First-principles data

Within PET-OMat-S (machine-learned potential), CaRu2GeAs (I4mm) (remark: without LO-TO splitting) is found to have a highest zone-center phonon of 276 cm⁻¹.